Relaxed structures from a DFT study of Ba on Al's site in Al8SbAs7 (F-43m)

They can include metastable forms and reference structures, such as a clean host or a free molecule. Learned potentials proposed many of the starting structures, and made any amorphous part.

A periodic cell (Al31As28BaSb4, charge -1), relaxed in r2SCAN with forces of up to 0.12 eV/Å left:
64
Lattice="0 11.485 0 -11.485 0 0 0 0 11.485" pbc="T T T"
As -0.05 5.696 0.003
As -2.794 8.693 -0.001
As -5.79 11.437 0.003
Sb -11.314 0.171 0.119
Al -4.344 1.394 1.419
Al -7.052 4.434 1.403
Al -10.092 7.141 1.419
Al -1.548 4.324 1.456
Al -4.155 7.33 1.503
Al -7.161 9.937 1.456
Al -1.391 10.094 1.456
Ba -9.362 2.122 1.828
As -5.802 2.829 2.852
As -8.656 5.684 2.852
As -2.947 5.754 2.879
As -5.731 8.539 2.878
As -0.021 8.589 2.864
As -2.896 11.465 2.864
As -0.353 3.061 3.098
As -8.423 11.13 3.1
Al -1.532 7.221 4.236
Al -4.263 9.953 4.235
Al -7.18 1.347 4.343
Al -10.138 4.305 4.342
Al -4.362 4.277 4.311
Al -7.208 7.124 4.311
Al -1.532 1.415 4.359
Al -10.071 9.953 4.359
As -8.666 2.819 5.699
As -5.779 5.707 5.749
As -0.039 11.447 5.728
As -2.923 2.865 5.763
Sb -0.04 5.838 5.827
As -8.62 8.564 5.764
As -2.891 8.594 5.752
Sb -5.648 11.443 5.827
Al -10.093 1.393 7.165
Al -1.516 4.236 7.225
Al -7.219 4.267 7.164
Al -4.336 7.149 7.172
Al -7.25 9.969 7.226
Al -1.452 10.034 7.191
Al -4.176 1.478 7.283
Al -10.006 7.31 7.283
As -5.718 2.826 8.545
As -8.66 5.767 8.546
As -0.028 2.851 8.598
As -2.88 5.737 8.61
As -5.748 8.604 8.61
As -8.635 11.458 8.598
As -0.022 8.651 8.662
As -2.834 11.464 8.663
Al -7.145 1.402 9.976
Al -4.273 4.213 9.955
Al -10.084 4.34 9.978
Al -7.273 7.212 9.956
Al -1.445 1.446 10.063
Al -1.446 7.172 10.061
Al -10.04 10.04 10.062
Al -4.315 10.041 10.061
As -8.085 3.4 10.911
Sb -5.587 5.899 11.42
As -2.917 2.846 11.476
As -8.641 8.568 11.476

A periodic cell (Al31As28BaSb4, charge +1), relaxed in r2SCAN with forces of up to 0.12 eV/Å left:
64
Lattice="0 11.485 0 -11.485 0 0 0 0 11.485" pbc="T T T"
As -5.742 0.046 0.008
As -8.701 2.8 0.001
As -2.93 3.011 0.022
As -11.469 5.764 0.009
Sb -5.84 5.767 0.007
As -8.659 8.78 0.065
Al -4.306 1.473 1.42
Al -7.337 4.202 1.432
Al -10.05 7.204 1.43
Ba -10.038 0.384 1.495
Al -1.383 4.327 1.478
Al -4.249 7.125 1.502
Al -6.974 10.004 1.519
Al -1.643 9.955 1.461
As -0.004 2.825 2.797
As -5.704 2.965 2.832
As -8.629 5.755 2.849
As -11.428 8.749 2.831
As -2.866 0.056 2.861
As -2.813 5.763 2.888
As -5.654 8.51 2.909
As -8.029 11.175 3.469
Al -10.053 4.224 4.157
Al -1.472 7.332 4.215
Al -4.213 9.998 4.225
Al -1.411 1.519 4.286
Al -4.278 4.358 4.314
Al -7.17 7.126 4.317
Al -7.111 1.725 4.362
Al -9.974 9.98 4.513
As -11.468 0.042 5.734
As -2.879 2.885 5.731
Sb 0.001 5.773 5.658
As -2.861 8.648 5.745
As -8.639 2.973 5.766
As -5.724 5.75 5.76
As -8.579 8.5 5.835
Sb -5.711 11.461 5.77
Al -1.397 10.055 7.139
Al -10.049 1.474 7.161
Al -4.24 1.558 7.244
Al -1.518 4.327 7.171
Al -7.17 4.362 7.212
Al -4.315 7.209 7.174
Al -9.988 7.125 7.253
Al -7.257 9.991 7.268
As -11.452 3.003 8.538
As -0.016 8.533 8.547
As -8.614 0.059 8.606
As -5.75 2.887 8.606
As -2.888 5.776 8.599
As -5.745 8.642 8.627
As -2.878 11.453 8.602
As -8.599 5.756 8.679
Al -1.628 1.839 9.846
Al -10.029 9.98 9.842
Al -4.32 4.331 9.973
Al -7.282 7.333 10.026
Al -7.2 1.52 10.074
Al -10.006 4.311 10.105
Al -1.435 7.15 10.054
Al -4.346 10.053 10.083
Sb -0.644 11.227 10.855
As -2.948 8.528 11.468

A periodic cell (Al31As28BaSb4, atomic moments summing to 0.5 μB), relaxed in r2SCAN with forces of up to 0.17 eV/Å left:
64
Lattice="0 11.485 0 -11.485 0 0 0 0 11.485" pbc="T T T"
Sb -11.37 0.114 0.081
Al -1.534 4.416 1.326
Al -7.071 9.952 1.326
Al -4.308 1.429 1.387
Al -7.245 4.241 1.367
Al -10.058 7.178 1.387
Al -1.44 10.046 1.413
Al -4.222 7.265 1.46
Ba -9.812 1.668 2.333
As -2.87 0.012 2.829
As -5.754 2.865 2.812
As -8.621 5.732 2.813
As -11.474 8.616 2.828
As -2.915 5.79 2.857
As -5.697 8.572 2.857
As -0.518 3.382 3.252
As -8.104 10.969 3.25
Al -1.494 7.259 4.218
Al -4.227 9.992 4.218
Al -7.049 1.445 4.341
Al -4.336 4.311 4.278
Al -10.041 4.436 4.341
Al -7.174 7.15 4.278
Al -1.573 1.459 4.363
Al -10.026 9.914 4.361
As -11.464 0.021 5.657
As -8.631 2.854 5.66
As -5.746 5.74 5.714
As -2.857 8.63 5.725
As -2.958 2.887 5.792
As -8.599 8.529 5.791
Sb -0.044 5.858 5.853
Sb -5.628 11.441 5.853
Al -10.056 1.431 7.146
Al -7.18 4.306 7.132
Al -4.306 7.179 7.144
Al -1.411 10.075 7.138
Al -1.519 4.243 7.241
Al -7.243 9.966 7.242
Al -4.216 1.503 7.337
Al -9.982 7.271 7.336
As -8.614 0.01 8.578
As -2.803 0 8.63
As -11.476 2.872 8.579
As -5.759 2.887 8.589
As -8.598 5.727 8.589
As -2.879 5.767 8.602
As -5.718 8.607 8.602
As 0 8.683 8.63
Al -7.184 1.463 10.007
Al -1.416 1.469 10.021
Al -10.023 4.302 10.006
Al -4.265 4.26 9.961
Al -7.225 7.221 9.961
Al -1.433 7.207 10.024
Al -10.016 10.07 10.02
Al -4.278 10.053 10.024
As -8.583 2.902 11.334
As -5.73 0.008 11.422
As -2.876 2.87 11.434
As -11.478 5.756 11.421
As -8.616 8.609 11.433
Sb -5.712 5.774 11.472
As -2.849 8.636 11.464

A periodic cell (Al31As28BaSb4, charge -1), relaxed in r2SCAN with forces of up to 0.11 eV/Å left:
64
Lattice="0 11.485 0 -11.485 0 0 0 0 11.485" pbc="T T T"
As -5.759 0.018 0.034
As -2.875 2.843 0.022
As -8.62 2.85 0.006
As -11.449 5.712 0.036
Sb -5.758 5.718 0.005
As -8.627 8.599 0.015
As -2.883 8.589 0.004
Al -4.327 1.452 1.395
Al -1.442 4.292 1.437
Al -10.014 7.146 1.393
Al -7.18 10.03 1.436
Al -9.999 1.476 1.507
Al -7.248 4.225 1.51
Al -4.262 7.211 1.503
Al -1.499 9.975 1.497
As -2.878 0.088 2.775
As -5.751 2.816 2.844
As -8.656 5.72 2.847
As -11.381 8.596 2.77
As -0.013 2.861 2.88
As -2.885 5.714 2.89
As -5.76 8.588 2.89
As -8.611 11.46 2.878
Al -1.383 7.243 4.122
Al -4.234 10.087 4.126
Al -1.441 1.418 4.318
Al -7.236 1.465 4.264
Al -10.011 4.238 4.267
Al -4.368 4.243 4.291
Al -7.229 7.105 4.292
Al -10.052 10.03 4.316
As -2.271 9.203 5.156
As -5.937 5.537 5.577
As -11.393 0.076 5.745
As -8.621 2.852 5.745
As -2.886 2.85 5.753
Sb -0.053 5.722 5.764
As -8.622 8.586 5.753
Sb -5.753 11.425 5.762
Ba -4.02 7.415 6.918
Al -10.013 1.455 7.18
Al -4.263 1.463 7.245
Al -7.206 4.267 7.164
Al -10.01 7.21 7.245
Al -1.323 10.151 7.162
Al -1.477 4.172 7.3
Al -7.295 9.992 7.296
As -8.653 0.025 8.625
As -11.442 2.815 8.625
As -5.762 2.846 8.622
As -8.626 5.712 8.621
As -0.029 8.589 8.624
As -2.883 11.445 8.624
As -2.704 5.528 8.831
As -5.925 8.754 8.807
Al -1.508 1.479 9.993
Al -4.25 4.189 10.033
Al -7.277 7.227 10.024
Al -9.997 9.967 9.994
Al -7.189 1.408 10.062
Al -10.061 4.283 10.062
Al -1.409 7.104 10.114
Al -4.368 10.059 10.108
Sb -0.005 11.472 11.482

A periodic cell (Al31As28BaSb4, charge +1), relaxed in r2SCAN with forces of up to 0.11 eV/Å left:
64
Lattice="0 11.485 0 -11.485 0 0 0 0 11.485" pbc="T T T"
As -5.772 0.094 0.087
As -2.827 2.772 0.107
As -11.386 5.708 0.087
As -8.706 8.649 0.104
Al -7.21 4.267 1.416
Al -1.509 9.971 1.419
Al -4.313 1.426 1.532
Al -9.982 1.498 1.46
Al -1.411 4.301 1.461
Al -10.053 7.166 1.532
Al -4.236 7.244 1.459
Al -7.179 10.067 1.459
As -5.741 2.926 2.842
As -8.55 5.739 2.839
As -2.867 5.752 2.839
As -5.729 8.612 2.838
As -0.045 8.617 2.844
As -2.863 11.435 2.845
As -8.625 0.016 2.858
As -11.463 2.856 2.861
Al -1.417 1.385 4.249
Al -7.243 1.535 4.197
Al -9.943 4.24 4.197
Al -1.537 7.277 4.248
Al -4.203 9.943 4.247
Al -10.097 10.064 4.248
Al -4.343 4.357 4.287
Al -7.123 7.137 4.287
As -2.884 2.831 5.632
As -8.651 8.596 5.63
As -11.47 0.011 5.719
Sb -5.712 0.044 5.651
As -8.609 2.871 5.73
As -5.738 5.742 5.712
Sb -11.437 5.767 5.651
As -2.868 8.612 5.744
Al -1.357 4.105 7.011
Al -7.374 10.121 7.008
Al -10.042 1.436 7.116
Al -7.155 4.328 7.092
Al -1.434 10.046 7.087
Al -4.241 1.502 7.195
Al -9.977 7.238 7.194
Ba -4.322 7.15 8.129
As -8.638 0.044 8.634
As -2.872 0.005 8.566
As -11.435 2.838 8.635
As -5.724 2.879 8.574
As -8.604 5.754 8.577
As -11.472 8.608 8.566
As -2.299 5.184 8.934
As -6.291 9.175 8.927
Al -7.151 1.469 10.041
Al -1.5 1.469 9.981
Al -10.012 4.326 10.043
Al -10.008 9.98 9.98
Al -4.186 4.067 10.064
Al -1.231 7.134 10.116
Al -7.409 7.292 10.06
Al -4.347 10.246 10.116
As -2.895 8.584 11.349
As -8.599 2.879 11.449
Sb -5.7 5.778 11.376
Sb -11.479 -0.001 11.461

A periodic cell (Al31As28BaSb4, atomic moments summing to 0.5 μB), relaxed in r2SCAN with forces of up to 0.11 eV/Å left:
64
Lattice="0 11.485 0 -11.485 0 0 0 0 11.485" pbc="T T T"
As -5.755 0.089 0.063
As -2.832 2.769 0.103
As -11.389 5.724 0.064
As -8.71 8.647 0.102
Al -7.214 4.266 1.419
Al -1.41 4.309 1.438
Al -1.496 9.984 1.44
Al -7.17 10.069 1.437
Al -4.309 1.414 1.516
Al -9.98 1.499 1.46
Al -10.064 7.17 1.516
Al -4.233 7.247 1.46
As -5.742 2.9 2.828
As -8.579 5.737 2.829
As -2.862 5.751 2.838
As -5.728 8.618 2.838
As -8.615 0.011 2.854
As -11.467 2.863 2.854
As -0.03 8.621 2.858
As -2.858 11.449 2.858
Al -7.233 1.519 4.208
Al -9.96 4.247 4.209
Al -1.523 7.276 4.247
Al -4.202 9.955 4.248
Al -1.418 1.405 4.265
Al -4.335 4.326 4.26
Al -7.153 7.146 4.26
Al -10.074 10.061 4.265
As -5.798 5.682 5.621
As -11.469 0.01 5.71
Sb -5.719 0.021 5.677
As -8.626 2.853 5.718
As -2.871 2.861 5.661
Sb -11.459 5.761 5.679
As -8.619 8.609 5.661
As -2.848 8.63 5.728
Al -10.053 1.426 7.13
Al -1.371 4.133 7.106
Al -7.174 4.304 7.08
Al -7.345 10.108 7.106
Al -1.426 10.053 7.096
Al -4.236 1.502 7.193
Al -9.977 7.243 7.194
Ba -4.409 7.069 7.978
As -2.861 0.012 8.574
As -8.655 0.063 8.594
As -11.416 2.824 8.594
As -5.717 2.889 8.575
As -8.589 5.762 8.575
As -11.467 8.618 8.574
As -2.326 5.235 9
As -6.243 9.15 8.998
Al -7.161 1.455 10.019
Al -1.48 1.491 9.97
Al -10.024 4.319 10.019
Al -9.989 10 9.97
Al -4.184 4.088 10.081
Al -1.268 7.155 10.112
Al -7.39 7.295 10.081
Al -4.325 10.21 10.111
As -8.6 2.879 11.441
Sb -5.701 5.777 11.39
As -2.877 8.602 11.383
Sb -11.478 0.003 11.46

A periodic cell (Al31As28BaSb4, charge +1), relaxed in r2SCAN with forces of up to 0.14 eV/Å left:
64
Lattice="0 11.485 0 -11.485 0 0 0 0 11.485" pbc="T T T"
Sb -0.002 0.023 0.009
As -5.77 0.061 0.036
As -2.857 2.884 0
As -2.795 8.622 0.006
As -8.704 8.675 0.095
Al -4.254 1.455 1.425
Al -7.232 4.278 1.443
Al -1.386 4.313 1.384
Al -10.14 7.183 1.42
Al -9.96 1.501 1.486
Al -4.205 7.254 1.482
Al -1.457 10.007 1.532
Al -7.16 10.055 1.468
As -11.482 2.864 2.844
As -5.766 2.853 2.828
As -8.704 5.725 2.775
As -2.783 5.766 2.825
As -2.861 0.03 2.857
As -11.45 8.628 2.896
As -5.697 8.619 2.872
As -8.593 11.48 2.877
Al -7.239 7.132 4.12
Al -10.015 4.238 4.232
Al -4.119 4.213 4.177
Al -1.39 1.407 4.294
Al -7.218 1.458 4.26
Al -1.471 7.285 4.271
Al -10.005 10.044 4.326
Al -4.142 9.979 4.255
As -6.054 5.218 5.206
As -8.688 2.791 5.707
As -2.79 2.864 5.733
Sb -11.464 5.757 5.737
As -2.823 8.624 5.725
As -11.459 11.469 5.73
Sb -5.677 11.47 5.743
As -8.503 8.591 5.769
Al -7.238 4.145 7.129
Al -1.416 10.028 7.115
Al -10.142 1.455 7.17
Al -4.206 1.513 7.223
Al -9.968 7.247 7.224
Ba -5.261 7.233 7.169
Al -1.496 4.313 7.265
Al -7.321 10.195 7.283
As -2.787 0.044 8.585
As -11.464 2.938 8.602
As -5.704 2.887 8.601
As -8.513 5.787 8.573
As -2.873 5.778 8.58
As -11.473 8.617 8.591
As -8.717 0.118 8.657
As -6.078 9.194 9.181
Al -7.17 1.487 10.038
Al -1.449 1.55 9.988
Al -10.008 4.347 10.024
Al -4.157 4.278 9.956
Al -1.436 7.141 9.993
Al -10.024 10.002 9.993
Al -7.319 7.291 10.167
Al -4.117 10.214 10.177
As -11.47 5.757 11.43
As -8.605 2.897 11.46
Sb -5.687 5.759 11.46

A periodic cell (Al31As28BaSb4, atomic moments summing to 0.5 μB), relaxed in r2SCAN with forces of up to 0.14 eV/Å left:
64
Lattice="0 11.485 0 -11.485 0 0 0 0 11.485" pbc="T T T"
As -11.432 5.775 0.028
As -8.638 8.662 0.003
As -2.839 2.787 0.101
Al -4.32 1.365 1.438
Al -7.228 4.309 1.444
Al -1.429 4.353 1.431
Al -10.061 7.235 1.422
Al -7.189 10.115 1.388
Al -9.996 1.548 1.467
Al -4.248 7.295 1.457
Al -1.493 10.05 1.496
As -8.632 0.038 2.835
As -5.758 2.838 2.762
As -8.657 5.789 2.801
As -2.88 5.797 2.839
As -11.477 8.661 2.845
As -5.746 8.691 2.821
As -2.872 0.03 2.893
As -0.011 2.915 2.858
Al -7.255 1.527 4.208
Al -10.014 4.3 4.226
Al -4.349 4.283 4.151
Al -7.271 7.305 4.188
Al -1.516 7.338 4.229
Al -1.447 1.493 4.301
Al -4.234 10.018 4.258
Al -10.084 10.116 4.281
As -6.22 5.416 5.241
As -0.043 0.03 5.716
Sb -5.749 0.065 5.705
As -8.724 2.811 5.701
As -2.89 2.98 5.734
Sb -0.016 5.81 5.717
As -8.626 8.702 5.711
As -2.875 8.667 5.71
Al -7.332 4.25 7.097
Al -1.477 10.081 7.113
Al -10.069 1.366 7.154
Al -4.255 1.544 7.204
Al -1.332 4.185 7.24
Al -9.989 7.293 7.2
Al -7.234 10.068 7.226
Ba -4.36 6.397 7.311
As -8.596 0.058 8.601
As -2.877 0.055 8.581
As -11.384 2.811 8.623
As -5.732 2.965 8.572
As -8.601 5.798 8.573
As -11.473 8.689 8.576
As -5.805 8.763 8.637
As -2.312 5.332 9.152
Al -7.172 1.501 10.028
Al -1.483 1.503 9.981
Al -10.029 4.361 10.028
Al -7.249 7.356 9.964
Al -9.975 10.048 9.973
Al -4.348 10.122 10.015
Al -4.21 4.148 10.143
Al -1.317 7.311 10.139
As -5.756 0.053 11.446
Sb -5.729 5.811 11.424
Sb -11.474 0.029 11.478
As -8.608 2.926 11.455
As -2.879 8.701 11.458

A periodic cell (Al31As28BaSb4, atomic moments summing to 0.5 μB), relaxed in r2SCAN with forces of up to 0.26 eV/Å left:
64
Lattice="0 11.485 0 -11.485 0 0 0 0 11.485" pbc="T T T"
Sb -0.011 0.002 0
As -2.857 2.828 0.028
As -5.764 0.067 0.059
As -8.746 8.648 0.125
Al -7.207 4.251 1.437
Al -1.405 4.288 1.405
Al -4.285 1.422 1.454
Al -9.975 1.481 1.474
Al -10.131 7.144 1.482
Al -4.232 7.224 1.463
Al -7.172 10.049 1.456
Al -1.483 9.97 1.482
As -11.474 2.847 2.847
As -5.738 2.831 2.811
As -8.634 5.721 2.793
As -2.842 5.723 2.827
As -5.721 8.597 2.847
As -2.86 11.467 2.847
As -0.022 8.595 2.893
As -8.613 11.472 2.872
Al -7.223 1.473 4.234
Al -9.971 4.224 4.209
Al -4.252 4.216 4.203
Al -7.188 7.114 4.207
Al -4.182 9.951 4.239
Al -1.404 1.384 4.276
Al -1.516 7.233 4.264
Al -10.043 10.024 4.298
As -5.935 5.423 5.399
As -8.664 2.796 5.716
As -2.829 2.832 5.694
Sb -11.455 5.721 5.697
As -8.564 8.579 5.721
As -2.846 8.604 5.718
As -11.474 11.45 5.719
Sb -5.711 11.459 5.716
Al -10.111 1.419 7.143
Al -7.21 4.212 7.085
Al -1.43 10.009 7.107
Al -4.23 1.485 7.203
Al -1.414 4.179 7.19
Al -9.982 7.217 7.205
Al -7.362 10.137 7.201
Ba -4.939 7.145 7.572
As -8.7 0.089 8.634
As -11.444 2.843 8.605
As -5.717 2.877 8.576
As -8.563 5.747 8.578
As -11.467 8.599 8.583
As -2.844 11.477 8.579
As -2.643 5.562 8.69
As -6.292 9.241 9.204
Al -7.159 1.462 10.032
Al -1.483 1.491 9.98
Al -4.155 4.198 9.977
Al -10.024 4.301 10.027
Al -1.361 7.113 10.036
Al -10.025 9.996 9.988
Al -7.41 7.262 10.158
Al -4.239 10.191 10.167
Sb -5.704 5.754 11.405
As -2.84 8.582 11.434
As -8.6 2.871 11.46
As -11.442 5.715 11.482

A periodic cell (Al31As28BaSb4, charge -1), relaxed in r2SCAN with forces of up to 0.11 eV/Å left:
64
Lattice="0 11.485 0 -11.485 0 0 0 0 11.485" pbc="T T T"
As -2.876 2.858 0.041
As -11.453 5.764 0.015
As -5.74 0.116 0.062
As -8.756 8.661 0.114
Al -7.231 4.294 1.437
Al -1.435 4.338 1.407
Al -7.185 10.095 1.419
Al -9.995 1.525 1.465
Al -4.323 1.477 1.467
Al -10.137 7.201 1.477
Al -4.25 7.269 1.459
Al -1.517 10.011 1.482
As -2.89 0.037 2.846
As -5.757 2.894 2.827
As -0.015 2.892 2.846
As -8.658 5.771 2.794
As -2.874 5.768 2.84
As -5.747 8.645 2.836
As -8.628 0.027 2.86
As -0.041 8.64 2.883
Al -7.244 1.521 4.23
Al -9.995 4.275 4.209
Al -4.33 4.307 4.238
Al -7.213 7.163 4.213
Al -4.217 10.004 4.23
Al -1.443 1.44 4.281
Al -1.537 7.288 4.255
Al -10.073 10.078 4.294
As -5.95 5.557 5.46
Sb -5.744 0.011 5.72
As -0.011 0.033 5.716
As -8.681 2.852 5.712
As -2.87 2.901 5.695
Sb -0.004 5.772 5.704
As -8.6 8.632 5.7
As -2.834 8.693 5.683
Al -10.127 1.477 7.143
Al -7.223 4.28 7.071
Al -1.443 10.07 7.105
Al -4.248 1.525 7.202
Al -1.447 4.23 7.207
Al -9.996 7.269 7.201
Al -7.364 10.135 7.213
Ba -4.78 7.249 7.621
As -2.87 0.029 8.583
As -8.724 0.129 8.578
As -11.468 2.887 8.596
As -5.739 2.917 8.572
As -8.592 5.784 8.573
As -0.003 8.646 8.582
As -2.614 5.562 8.775
As -6.334 9.268 9.185
Al -7.176 1.466 10.017
Al -1.506 1.532 9.971
Al -4.179 4.221 9.998
Al -10.049 4.348 10.022
Al -10.009 10.032 9.969
Al -1.367 7.162 10.057
Al -7.405 7.326 10.112
Al -4.314 10.197 10.125
As -8.614 2.908 11.444
Sb -5.729 5.797 11.4
As -2.868 8.633 11.428
Sb -0.026 0.027 11.47

A periodic cell (Al31As28BaSb4, charge -1), relaxed in r2SCAN with forces of up to 0.42 eV/Å left:
64
Lattice="0 11.485 0 -11.485 0 0 0 0 11.485" pbc="T T T"
As -5.728 0.037 0.005
As -11.418 5.734 0.012
As -2.837 2.81 0.057
As -8.654 8.63 0.05
Al -4.288 1.387 1.419
Al -1.403 4.314 1.418
Al -10.067 7.175 1.421
Al -7.151 10.059 1.416
Al -9.965 1.502 1.477
Al -7.203 4.261 1.468
Al -4.22 7.245 1.476
Al -1.476 9.99 1.494
As -5.702 2.811 2.781
As -8.651 5.759 2.787
As -11.442 8.621 2.846
As -8.59 -0.001 2.856
As -2.846 0.018 2.851
As -11.466 2.876 2.86
As -2.837 5.75 2.855
As -5.716 8.626 2.856
Al -7.214 1.503 4.224
Al -4.295 4.239 4.197
Al -9.969 4.256 4.228
Al -7.22 7.163 4.203
Al -1.455 7.284 4.225
Al -4.188 10.011 4.228
Al -1.414 1.434 4.298
Al -10.026 10.05 4.297
As -6.186 5.273 5.231
As -2.744 8.724 5.629
Sb -5.72 0.006 5.722
As -8.685 2.784 5.726
As -2.842 2.899 5.726
Sb -11.467 5.751 5.725
As -8.565 8.619 5.724
As -11.468 11.479 5.712
Al -7.256 4.206 7.102
Al -1.407 10.06 7.122
Al -10.074 1.385 7.153
Al -4.22 1.506 7.215
Ba -4.629 6.834 7.184
Al -9.958 7.245 7.216
Al -7.272 10.076 7.249
Al -1.384 4.189 7.253
As -2.839 0.007 8.591
As -8.639 0.061 8.608
As -11.398 2.822 8.608
As -5.706 2.907 8.586
As -8.555 5.758 8.582
As -11.463 8.623 8.591
As -2.542 5.495 8.868
As -5.961 8.917 8.852
Al -7.145 1.454 10.027
Al -1.468 1.502 9.977
Al -10.007 4.321 10.025
Al -7.273 7.31 10.043
Al -9.968 9.997 9.976
Al -4.16 4.188 10.053
Al -1.338 7.165 10.092
Al -4.297 10.122 10.082
Sb -5.708 5.759 11.438
Sb -11.467 0 11.476
As -8.581 2.883 11.46
As -2.843 8.621 11.455

A periodic cell (Al31As28BaSb4, charge -1), relaxed in r2SCAN with forces of up to 0.18 eV/Å left:
64
Lattice="0 11.485 0 -11.485 0 0 0 0 11.485" pbc="T T T"
Sb -11.473 0.009 -0.001
As -5.73 0.081 0.04
As -11.398 5.752 0.042
As -2.825 2.779 0.104
As -8.696 8.654 0.101
Al -7.2 4.279 1.434
Al -1.397 4.327 1.424
Al -7.154 10.083 1.425
Al -4.294 1.388 1.488
Al -9.967 1.513 1.467
Al -10.087 7.186 1.488
Al -4.217 7.261 1.459
Al -1.481 9.999 1.489
As -5.728 2.849 2.796
As -8.628 5.751 2.797
As -2.846 5.761 2.843
As -5.719 8.633 2.841
As -8.607 0.012 2.857
As -11.468 2.874 2.856
As -0.014 8.626 2.892
As -2.855 11.464 2.894
Al -7.219 1.508 4.218
Al -9.97 4.26 4.218
Al -4.307 4.27 4.202
Al -7.21 7.175 4.203
Al -1.414 1.429 4.295
Al -1.518 7.28 4.28
Al -4.201 9.96 4.281
Al -10.051 10.066 4.295
As -6.019 5.463 5.359
Sb -5.718 0.027 5.715
As -8.682 2.796 5.711
As -2.843 2.906 5.702
Sb -11.453 5.761 5.714
As -8.576 8.638 5.703
As -0.008 11.473 5.726
As -2.876 8.604 5.77
Al -7.243 4.238 7.057
Al -1.444 10.035 7.13
Al -10.084 1.392 7.159
Al -4.218 1.52 7.205
Al -1.367 4.181 7.213
Al -9.961 7.261 7.205
Al -7.296 10.111 7.213
Ba -4.7 6.764 7.671
As -2.846 0.029 8.596
As -8.646 0.082 8.604
As -11.394 2.829 8.602
As -5.698 2.93 8.577
As -8.551 5.782 8.577
As -11.451 8.634 8.597
As -6.075 9.057 8.945
As -2.407 5.388 8.963
Al -7.14 1.471 10.021
Al -1.459 1.509 9.982
Al -10.011 4.341 10.02
Al -9.972 10.021 9.984
Al -4.13 4.148 10.087
Al -1.307 7.177 10.105
Al -7.327 7.351 10.082
Al -4.306 10.173 10.102
As -8.587 2.895 11.447
Sb -5.696 5.784 11.408
As -2.843 8.639 11.43

A periodic cell (Al63As56BaSb8, charge +1), relaxed in r2SCAN:
128
Lattice="-11.485 0 11.485 0 11.485 11.485 -11.485 11.485 0" pbc="T T T"
Sb -11.495 11.481 0.038
As -2.828 2.775 0.111
As -8.706 8.661 0.106
As -11.489 8.614 2.892
As -14.361 11.475 2.903
As -8.62 11.488 2.906
As -11.478 14.345 2.904
Al -4.317 4.314 4.304
Al -7.171 7.167 4.304
Al -10.061 10.05 4.326
Al -12.918 12.906 4.327
As -8.607 2.881 5.725
As -2.881 2.873 5.732
As -5.74 5.743 5.738
Sb -0.014 5.742 5.73
As -14.331 8.62 5.736
As -8.61 8.601 5.731
As -2.872 8.612 5.743
Sb -5.739 11.471 5.733
As -11.469 11.497 5.757
As -8.629 14.338 5.766
Al -12.92 10.043 7.11
Al -7.174 4.315 7.167
Al -9.983 7.219 7.229
Al -4.311 7.175 7.174
Al -7.233 9.979 7.23
Al -10.055 12.914 7.187
Al -15.749 12.99 7.232
Al -12.991 15.737 7.231
As -11.424 2.814 8.643
As -5.751 2.879 8.613
As -8.606 5.734 8.612
As -2.874 5.75 8.614
As -11.484 8.609 8.594
As -5.735 8.611 8.613
As -0.018 8.613 8.611
As -14.359 11.482 8.589
As -8.603 11.481 8.608
As -2.871 11.468 8.612
As -11.488 14.365 8.607
As -8.682 0.073 8.655
As -13.819 5.223 8.976
As -17.773 9.181 8.996
Al -7.231 7.237 9.993
Al -9.976 9.981 9.982
Al -7.163 12.907 10.043
Al -12.987 12.991 9.981
Al -15.734 15.741 9.995
Al -10.061 15.806 10.04
Al -10.016 4.309 10.065
Al -12.744 7.148 10.136
Al -4.311 10.046 10.059
Al -15.814 10.231 10.144
Al -18.662 12.962 10.071
Al -12.926 18.659 10.06
As -14.379 8.592 11.402
As -8.607 14.362 11.447
As -8.603 8.614 11.493
As -2.874 8.61 11.486
Sb -11.48 11.488 11.453
As -5.742 11.477 11.486
As -20.093 14.367 11.511
As -14.353 14.364 11.489
Sb -17.224 17.232 11.491
As -11.488 17.228 11.482
As -11.397 5.707 11.578
As -17.262 11.576 11.581
Al -12.983 9.987 12.926
Al -7.161 10.045 12.92
Al -7.219 15.749 12.912
Al -12.922 15.808 12.916
Al -12.895 4.297 12.962
Al -15.732 7.237 12.959
Al -10.002 7.187 12.959
Al -18.669 10.074 12.966
Al -4.324 12.864 12.966
Al -21.47 12.98 12.998
Al -15.779 12.97 12.961
Al -9.986 12.985 12.952
Al -18.709 15.748 13.001
Al -10.101 18.643 12.963
Al -15.732 18.722 12.992
Al -12.995 21.461 13.002
As -14.364 5.741 14.343
As -17.226 8.603 14.345
As -11.5 8.615 14.325
As -14.352 11.466 14.325
As -8.617 11.484 14.331
As -11.485 14.353 14.33
As -5.741 14.381 14.324
As -8.582 17.227 14.32
As -17.221 14.366 14.377
As -20.088 17.236 14.381
As -14.353 17.224 14.362
As -17.227 20.097 14.369
Al -12.985 7.244 15.721
Al -15.726 9.985 15.722
Al -7.246 13 15.692
Al -21.462 15.734 15.75
Al -9.971 15.731 15.688
Al -13.006 18.752 15.741
Al -10.076 10.063 15.751
Al -12.908 12.896 15.751
Al -18.717 12.99 15.751
Al -15.82 15.825 15.799
Al -18.621 18.624 15.805
Al -15.699 21.435 15.756
As -8.66 8.596 17.169
As -11.49 11.479 17.206
Sb -5.734 11.512 17.181
As -14.37 14.308 17.167
As -17.241 17.196 17.2
Sb -11.46 17.236 17.174
Al -12.918 10.055 18.649
Al -10.052 12.924 18.599
Al -12.851 15.581 18.576
Al -18.649 15.799 18.59
Al -18.887 21.608 18.576
Al -15.724 12.96 18.71
Al -21.498 18.73 18.709
Ba -15.827 18.669 19.543
As -17.224 14.35 20.076
As -20.103 17.23 20.067
Al -12.977 12.946 21.478
Al -21.514 21.476 21.481
Al -15.681 15.555 21.55
Al -18.898 18.762 21.551
Sb -17.191 17.263 22.865
